## product complex of the gas-phase oxygen transfer IrCp + N2O → IrOCp + N2, triplet spin state
ωB97X-D3(BJ) results
N-O distance (bond that the reaction breaks): 3.57 Å
N-O Mayer bond order (bond that the reaction breaks): 0.02
Ir-O distance (bond that the reaction forms): 1.82 Å
Ir-O Mayer bond order (bond that the reaction forms): 1.44

## the transition state of the gas-phase oxygen transfer Ir(Me-amd)(CO) + N2O → IrO(Me-amd)(CO) + N2, singlet path; Me-amd: N,N'-dimethylacetamidinate
ωB97X-D3(BJ) results
N-O distance (breaking bond): 1.67 Å
N-O Mayer bond order (breaking bond): 0.47
Ir-O distance (forming bond): 2.01 Å
Ir-O Mayer bond order (forming bond): 0.96